Simulation summary

According to HSE06+D3(BJ), VSnSe2Te2 in P2/m (remark: not the ground state; doubtful) has a formation energy per atom of -0.46 eV per atom.
According to DFT (PBEsol), Zn₂SnPb₂Se₅ in I4mm has an electronic density of states near the Fermi level (within about 0.2 eV) of 0.158 states/eV per atom.